Task: estimate the r²SCANh result for Ba$_4$Ni$_3$Cr(P$_2$O$_7$)$_4$ (P1).
Answer: band gap by r2SCANh 1.96 eV